Calculated properties

Calculations on the Pt interstitial ($\mathrm{Pt_{i}}$) in zinc-blende SiC (charge +2, no free-carrier scattering) with PBEsol (partly with r2SCAN force constants) + T-matrix and Boltzmann transport (remark: the same calculation in r2SCAN missed its lab check on dopants that give free carriers; the defect's scattering is probably a little low; may not be converged in the phonon mesh; from a small supercell, whose images affect the defect strongly) yield a lattice thermal conductivity at 300 K (1e17 defects/cm³) of 478 W/(m K), a lattice thermal conductivity at 300 K (1e18 defects/cm³) of 447 W/(m K), a lattice thermal conductivity at 300 K (1e19 defects/cm³) of 319 W/(m K) and a lattice thermal conductivity at 300 K (1e20 defects/cm³) of 119 W/(m K). Calculations on H on P's site in zinc-blende BP (F-43m) (charge +2, H relaxed off the site, no free-carrier scattering) with HSE06 (partly with r2SCAN force constants) + T-matrix and Boltzmann transport (remark: the same calculation in r2SCAN missed its lab check on dopants that give free carriers; from a small supercell, whose images affect the defect strongly) yield a lattice thermal conductivity at 300 K (1e17 defects/cm³) of 532 W/(m K), a lattice thermal conductivity at 300 K (1e18 defects/cm³) of 503 W/(m K), a lattice thermal conductivity at 300 K (1e19 defects/cm³) of 358 W/(m K) and a lattice thermal conductivity at 300 K (1e20 defects/cm³) of 143 W/(m K). With r2SCAN + T-matrix and Boltzmann transport, we obtain for the Mg interstitial ($\mathrm{Mg_{i}}$) in zinc-blende InAs (F$\bar{4}$3m) (charge +2, no free-carrier scattering) (remark: this method missed its lab check on dopants that give free carriers; the defect's scattering is probably a little low; the host's gap nearly or wholly closes in this functional) a lattice thermal conductivity at 300 K (1e17 defects/cm³) of 24.2 W/(m K), a lattice thermal conductivity at 300 K (1e18 defects/cm³) of 24.0 W/(m K), a lattice thermal conductivity at 300 K (1e19 defects/cm³) of 22.7 W/(m K), a lattice thermal conductivity at 300 K (1e20 defects/cm³) of 16.8 W/(m K) and a lattice thermal conductivity at 300 K (1e21 defects/cm³) of 8.81 W/(m K). With PBEsol (partly with r2SCAN force constants) + T-matrix and Boltzmann transport, we obtain for Er on Hf's site in monoclinic HfO2 (P21/c) (charge -1, no free-carrier scattering, 1e20 defects/cm³, axes a < b < c) (remark: the same calculation in r2SCAN missed its lab check on dopants that give free carriers; the defect's scattering is probably a little low; the host's anharmonic force constants fit less well than usual) a lattice thermal conductivity at 300 K (along a) of 12.7 W/(m K), a lattice thermal conductivity at 300 K (along b) of 14.6 W/(m K) and a lattice thermal conductivity at 300 K (perpendicular to a and b) of 10.9 W/(m K). With r2SCAN + T-matrix and Boltzmann transport, we obtain for the Cl interstitial ($\mathrm{Cl_{i}}$) in wurtzite GaN (P6$_{3}$mc) (charge +1, no free-carrier scattering, 1e20 defects/cm³, averaged over directions) (remark: this method missed its lab check on dopants that give free carriers; the defect's scattering is probably a little low) a lattice thermal conductivity at 300 K (with only the defect's force-constant change, as if it had no mass) of 71.6 W/(m K). Calculations on an As dopant on an Al site (AsAl) in wurtzite AlN (P6$_{3}$mc) (charge -1, 1 unpaired electron, no free-carrier scattering, 1e20 defects/cm³, averaged over directions) with HSE06 (partly with r2SCAN force constants) + T-matrix and Boltzmann transport (remark: the same calculation in r2SCAN missed its lab check on dopants that give free carriers; leaves out scattering by the defect's spin or reorientation; from a small supercell, whose images affect the defect strongly) yield a lattice thermal conductivity at 300 K (with only the defect's mass change) of 182 W/(m K). With HSE06 (partly with r2SCAN force constants) + T-matrix and Boltzmann transport, we obtain for the Mg interstitial ($\mathrm{Mg_{i}}$) in c-BN (neutral) (remark: the same calculation in r2SCAN missed its lab check; from a small supercell, whose images affect the defect strongly) a lattice thermal conductivity at 300 K (1e17 defects/cm³) of 900 W/(m K), a lattice thermal conductivity at 300 K (1e18 defects/cm³) of 860 W/(m K), a lattice thermal conductivity at 300 K (1e19 defects/cm³) of 637 W/(m K) and a lattice thermal conductivity at 300 K (1e20 defects/cm³) of 273 W/(m K). With PBEsol (partly with r2SCAN force constants) + T-matrix and Boltzmann transport, we obtain for a Mn dopant on a Zn site (MnZn) in rhombohedral ZnInGaO$_{4}$ (R3m) (ordered model, charge +1, 4 unpaired electrons, no free-carrier scattering, averaged over directions) (remark: the same calculation in r2SCAN missed its lab check on dopants that give free carriers; the defect's scattering is probably a little low; leaves out scattering by the defect's spin or reorientation; the real, disordered material conducts heat much less well) a lattice thermal conductivity at 300 K (1e17 defects/cm³) of 22.7 W/(m K), a lattice thermal conductivity at 300 K (1e18 defects/cm³) of 22.7 W/(m K), a lattice thermal conductivity at 300 K (1e19 defects/cm³) of 22.4 W/(m K), a lattice thermal conductivity at 300 K (1e20 defects/cm³) of 20.4 W/(m K) and a lattice thermal conductivity at 300 K (1e21 defects/cm³) of 14.0 W/(m K). With HSE06 (partly with r2SCAN force constants) + T-matrix and Boltzmann transport, we obtain for an Ir dopant on a Ga site (IrGa) in cubic GaAs (charge +1, 1 unpaired electron, no free-carrier scattering) (remark: the same calculation in r2SCAN missed its lab check on dopants that give free carriers; the defect's scattering is probably a little low; leaves out scattering by the defect's spin or reorientation; rough, as its electronic state depends on the k-points) a lattice thermal conductivity at 300 K (1e17 defects/cm³) of 45.6 W/(m K), a lattice thermal conductivity at 300 K (1e18 defects/cm³) of 42.3 W/(m K), a lattice thermal conductivity at 300 K (1e19 defects/cm³) of 32.0 W/(m K), a lattice thermal conductivity at 300 K (1e20 defects/cm³) of 15.1 W/(m K) and a lattice thermal conductivity at 300 K (1e21 defects/cm³) of 3.98 W/(m K). Calculations on a P dopant on a Be site (PBe) in wurtzite BeO (P6$_{3}$mc) (charge +1, no free-carrier scattering, 1e20 defects/cm³, averaged over directions) with PBEsol (partly with r2SCAN force constants) + T-matrix and Boltzmann transport (remark: the same calculation in r2SCAN missed its lab check on dopants that give free carriers; from a small supercell, whose images affect the defect strongly; rough, as an atom is too loosely held to be harmonic) yield a lattice thermal conductivity at 300 K (with only the defect's mass change) of 232 W/(m K). Calculations on the Fe interstitial ($\mathrm{Fe_{i}}$) in monoclinic ZrO$_{2}$ (charge +3, 3 unpaired electrons, no free-carrier scattering, 1e20 defects/cm³, axes a < b < c) with HSE06 (partly with r2SCAN force constants) + T-matrix and Boltzmann transport (remark: the same calculation in r2SCAN missed its lab check on dopants that give free carriers; the defect's scattering is probably a little low; leaves out scattering by the defect's spin or reorientation; the host's anharmonic force constants fit less well than usual) yield a lattice thermal conductivity at 300 K (along a) of 8.91 W/(m K), a lattice thermal conductivity at 300 K (along b) of 9.49 W/(m K) and a lattice thermal conductivity at 300 K (perpendicular to a and b) of 7.82 W/(m K). With r2SCAN + T-matrix and Boltzmann transport, we obtain for a Cr dopant on an In site (CrIn) in cubic InP (F$\bar{4}$3m) (neutral, 3 unpaired electrons) (remark: this method missed its lab check; leaves out scattering by the defect's spin or reorientation; rough, as it's largely extrapolated to long waves; rough, as its electronic state depends on the k-points) a lattice thermal conductivity at 300 K (1e21 defects/cm³) of 2.77 W/(m K).